First-principles data

compound, space group, system, theory, remark, result, experimental value
Cu3 O8 Y3, P2_1, -, r2SCAN+U, -, magnetic moment per atom 0.00 μ_B/atom, -
rutile GeO2, P42/mnm, -, r²SCAN, -, ρ 6.22 g cm⁻³; energy above the lowest-energy combination of other phases -472 meV per atom; crystal binding energy relative to isolated atoms 5.00 eV/atom, "density 6.24 g/cm³ (tetragonal), cohesive energy 340.9 kcal/mol (rutile)"
As2 Cd1 Mg1 Zn1, I4_1/acd, temperature: 300, r2SCAN+rVV10, -, "κL along the highest-κ direction at room temperature (r2SCAN, BTE) 1.09 W/(m K); r2SCAN-BTE orientationally averaged lattice thermal conductivity at room temperature in the isotopically pure limit 1.06 W/(m K); four-phonon scattering rate of heat-carrying phonons normalized to their total rate at room temperature (Boltzmann equation, r2SCAN functional) 10.1 %; r2SCAN BTE mean free path Λ50 at 50% thermal conductivity accumulation at room temperature 76.3 nm; lattice contribution to the thermal conductivity along a at room temperature (Boltzmann transport, r2SCAN functional) 1.09 W/(m K); component of the lattice thermal conductivity tensor along b at room temperature (DFT-r2SCAN, BTE) 1.09 W/(m K)", -
OsSb2, Pnnm, element: Sb, "PBEsol, harmonic", -, one-dimensional root mean square displacement of antimony atoms at 298 K (PBEsol) 0.063 angstrom, -
Si3(BO3)4, F-43c, -, r2SCAN+rVV10, -, ρ 1.87 g cm⁻³; energy above the lowest-energy combination of other phases 64 meV per atom; crystal binding energy relative to isolated atoms 6.59 eV/atom, -
Cr1 Nb2 O6, P4_2/mnm, -, "an independent-particle absorption spectrum (r2SCAN, shifted to HSE06's gap)", "by direct transitions alone, 0.35 eV above the indirect gap", E(α = 1 μm⁻¹) 1.28 eV, -
Ir1 Pt1 Se3 Te1, Pm, -, r²SCAN, -, ρ 9.12 g cm⁻³; crystal binding energy relative to isolated atoms 4.16 eV/atom, -
Bi1 Cs1 Sb1, C2/m, "temperature: 600, bands: hse06, carriers: holes, doping: 19", "AMSET without the carriers' screening of phonons (r2SCAN's bands fitted to HSE06's, with spin-orbit coupling)", -, "μh (AMSET, 600 K) 14 cm2/V·s; second-best-axis μp at 600 K computed with AMSET 11 cm2/V·s; fraction of hole scattering due to polar phonons in the pure crystal at 600 K 97 %; intrinsic hole–polar-phonon scattering rate at 600 K 189.2 per ps; μh (p = 10¹⁹ cm⁻³, 600 K, AMSET) 12 cm2/V·s; hole conductivity σp from AMSET (10¹⁹ holes/cm³, 600 K) 20 S/cm", -
Ca1 K1 O4 V1, Cmcm, -, HSE06, -, ρ 3.02 g cm⁻³; energy above the lowest-energy combination of other phases -11 meV per atom, -
B2 CuZn, -, spin-orbit: if heavy, "phonons alone in r2SCAN, at 300 K", -, "resistivity due to electron-phonon scattering at room temperature 3.93 micro-ohm cm; electron MFP at room temperature (r²SCAN, incl. SOC correction if any) 18.7 nm", resistivity 5 μΩ cm
O1 Pb1 Ra3, P6_3/mmc, "temperature: 300, bands: hse06, doping: 20", "Boltzmann transport in two models of scattering (r2SCAN's bands fitted to HSE06's, with spin-orbit coupling)", -, two-signed Seebeck coefficient S (T = 300 K) 0.0 uV/K, -
ordered Mg0.75Hg0.25Te, P-4m2, -, r2SCAN+rVV10, -, mean atomic volume 33.7 Å^3/atom, -
Zn1 Zr3, Pm-3n, -, r²SCAN, -, magnetic moment per atom 0.00 μ_B/atom, -
Be1 P2 Sn1, Pna2_1, -, r²SCAN, -, mean atomic volume 19.9 Å^3/atom, -
Au2 Ba1 Se4 Si1, I222, -, DD-r2SCANH with spin-orbit coupling, -, difference between the lowest direct and fundamental band gaps (E_dir − Eg) in DD-r2SCANH 0.22 eV, -
Cs2 Hf1 Pd3 Te6, R-3m, -, HSE06, -, calculated bandgap 0.90 eV, -